Calculated properties

When SnS$_2$ (P2$_1$/c) is calculated with HSE06+D3, the minimum first-shell distance around Sn is 2.393 angstrom and the distance from tin to the furthest atom in its first coordination sphere is 2.414 angstrom.